First-principles data

Calculations on an O atom (bonded to 3 In and 1 Zn; 2.87 Å from the defect) at an O vacancy holding two H (charge +2; as one H on metal and a hydroxyl; the missing O was bonded to 2 In and 2 Ga; nearest metals Ga at 1.8 Å, Ga at 2.2 Å, In at 2.4 Å, In at 2.5 Å and Zn at 3.5 Å) in non-crystalline In–Ga–Zn oxide with [In]:[Ga]:[Zn] = 4:2:3 with HSE06 on r2SCAN geometries (remark: such values missed their lab check; a learned potential made the glass) yield a ¹⁷O QCC (C_Q) of -2.25 MHz.
Calculations on an O atom (bonded to 1 In, 1 Ga and 1 Zn; to 2 In, 1 Ga and 1 Zn without the defect; 3.75 Å from the defect) at an O vacancy (charge 0; the missing O was bonded to 1 In and 2 Ga; nearest metals In at 1.6 Å, Ga at 1.7 Å, Ga at 2.9 Å, In at 3.1 Å and Zn at 3.4 Å) in non-crystalline In–Ga–Zn oxide with [In]:[Ga]:[Zn] = 1:2:1 with HSE06 on r2SCAN geometries (remark: such values missed their lab check; a learned potential made the glass; includes a lasting rearrangement of the glass; the sign means little, as η is near 1) yield a ¹⁷O QCC (C_Q) of 2.56 MHz.
Calculations on an O atom (bonded to 1 In, 1 Ga and 2 Zn; 2.94 Å from the defect) at an O vacancy holding two H (charge 0; as two H on metals; the missing O was bonded to 1 Ga and 2 Zn; nearest metals Zn at 1.8 Å, Zn at 1.9 Å, Ga at 2.4 Å, Zn at 3.3 Å and Ga at 3.3 Å) in non-crystalline In–Ga–Zn oxide with [In]:[Ga]:[Zn] = 1:1:4 with HSE06 on r2SCAN geometries (remark: such values missed their lab check; a learned potential made the glass) yield a ¹⁷O QCC (C_Q) of -3.78 MHz.
With HSE06 on r2SCAN geometries, we obtain for an O atom (bonded to 1 In, 2 Ga and 1 Zn; to 3 In and 1 Ga without the defect; 1.86 Å from the defect) at an O vacancy holding one H (charge -1; as H on metal; the missing O was bonded to 3 In and 1 Ga; nearest metals Ga at 1.5 Å, Zn at 1.9 Å, Ga at 2.2 Å, Zn at 3.2 Å and Ga at 3.3 Å) in InGaZnO4 with an amorphous structure (remark: such values missed their lab check; a learned potential made the glass; metals trap two of the electrons, and in HSE06 such forms are almost never as stable as charge +1) a ¹⁷O QCC (C_Q) of 4.26 MHz.
With DFT (r2SCAN), we obtain for an O atom (bonded to 3 In and 1 Zn; 3.83 Å from the defect) at an O vacancy (charge +2; the missing O was bonded to 2 In and 1 Zn; nearest metals Zn at 2.0 Å, In at 2.4 Å, In at 2.5 Å, In at 3.4 Å and In at 3.5 Å) in non-crystalline In–Ga–Zn oxide with [In]:[Ga]:[Zn] = 5:1:3 (remark: such values missed their lab check; a learned potential made the glass) a ¹⁷O QCC (C_Q) of -1.63 MHz and a η_Q of 0.66.
With HSE06 on r2SCAN geometries, we obtain for an O atom (bonded to 2 Ga and 1 Zn; 2.63 Å from the defect) at interstitial H (charge -1; as a hydroxyl; nearest metals Ga at 2.4 Å, Ga at 2.6 Å, Ga at 2.6 Å, Ga at 2.8 Å and Zn at 2.8 Å) in amorphous gallium zinc oxide with an atomic Ga:Zn ratio of 5:1 (remark: such values missed their lab check; a learned potential made the glass; it may ionize in a larger cell; metals trap two of the electrons, and in HSE06 such forms are almost never as stable as charge +1; includes a lasting rearrangement of the glass) a ¹⁷O QCC (C_Q) of 5.55 MHz.
With r2SCAN with semicore states, we obtain for an O atom (bonded to 2 In and 1 Zn at 1.88 to 2.07 Å) in non-crystalline In–Ga–Zn oxide with [In]:[Ga]:[Zn] = 2:1:1 (undefected host, quenched structure no. 5) (remark: such values missed their lab check; a learned potential made the glass) a ¹⁷O QCC (C_Q) of 4.70 MHz.
With HSE06 on r2SCAN geometries, we obtain for an O atom (neighbours Ga at 1.81 Å (which has 4 O), Ga at 1.87 Å (3 O), In at 2.24 Å (5 O); 2.45 Å from the defect) at an O vacancy holding one H (charge +1; as H on metal; the missing O was bonded to 2 In and 1 Ga; nearest metals Ga at 1.7 Å, In at 2.1 Å, In at 3.3 Å, In at 3.5 Å and Ga at 3.6 Å) in non-crystalline In–Ga–Zn oxide with [In]:[Ga]:[Zn] = 2:3:1 (remark: such values missed their lab check; a learned potential made the glass) a ¹⁷O QCC (C_Q) of 5.71 MHz and a η_Q of 0.38.